Computed values

- rhombohedral FeF3 (R-3c), +1.12% shear strain between [11-20] and [1-100]: PBEsol+U magnetization M 0.00 μ_B/atom
- Ti2Ta2Ru5Al (Amm2, orthorhombic): MACE-MPA-0 (machine-learned potential) lowest q = 0 optical phonon frequency ν_opt (minus sign if imaginary) 77.97 cm⁻¹
- PbSeO3 (P2_1/m, monoclinic), -0.5% uniaxial strain parallel to [100]: PBE0@PBE calculated direct gap E_g,dir 4.663 eV [expt.: unstrained PbSeO3 (P21/m): band gap = 3.17 eV]
- Co5Cu3 (Fmm2, orthorhombic), (010) in-plane biaxial strain of -1.5%: DFT-LDA magnetization M 0.93 μ_B/atom
- ordered Hf0.5Ti0.5Cl4 (P2, monoclinic): HSE calculated direct gap E_g,dir 3.726 eV
- Cd2HgZn3Te6 (P3m1, trigonal): MACE-MPA-0+D3(BJ) (machine-learned potential) arithmetic mean of the Voigt and Reuss shear moduli 14.80 GPa, isotropic Young's modulus in the Voigt–Reuss–Hill (VRH) scheme 40.07 GPa, second-order elastic constant C11 66.32 GPa, second-order elastic constant C12 39.04 GPa, second-order elastic constant C13 28.92 GPa, second-order elastic constant C33 86.11 GPa
- ordered W0.5Mo0.5 (R-3m, rhombohedral): DFT-LDA formation energy from the elements 0.41 eV atom⁻¹
- Ru (Fm-3m): GGA-PBE average DOS within approximately ±0.2 eV of the Fermi level 1.052 states/eV per atom, mean magnitude of the group velocity on the Fermi surface 6.948 10⁵ m/s, arithmetic mean of the Voigt and Reuss shear moduli 190.4 GPa, isotropic Young's modulus in the Voigt–Reuss–Hill (VRH) scheme 474.5 GPa, second-order elastic constant C11 481.5 GPa, second-order elastic constant C12 226.2 GPa [expt.: Ru (P63/mmc): shear modulus = 172 GPa, Young's modulus = 414 GPa (annealed)]
- Sn3N4 (I-43d, cubic): r²SCAN mean atomic volume 14.9 Å3/atom
- Pb2ZrSnO6 (Fm-3m, cubic), pressurized to 7.5 GPa: HSE06@PBE calculated bandgap 3.67 eV
- ordered Sn1.5Ge1.5N4 (P-6, hexagonal), (0001) in-plane biaxial strain of -3%: HSE06@PBE calculated direct gap E_g,dir 2.204 eV
- zincblende CdTe (F-43m, cubic), +1.6% [001] uniaxial strain, lateral dimensions fixed: PW91 calculated bandgap 0.55 eV [expt.: unstrained CdTe (zinc blende, F-43m): band gap = 1.47 eV (298 K)]
- ScH2F (P4/mmm, tetragonal): r²SCAN formation energy from the elements -1.60 eV atom⁻¹
- ordered Ge0.1Si0.9 (I-4, tetragonal): GGA-PBE hole effective mass m_h* harmonically averaged over directions 0.208 m0
- ordered ZnS0.75Se0.25 (P3m1, trigonal): r²SCAN mean atomic volume 20.4 Å3/atom
- ZrPb3S4Se4 (P3m1), on the lattice of ZrSn3S4Se4: PBE+D3(BJ) average DOS within approximately ±0.4 eV of the Fermi level 0.369 states/eV per atom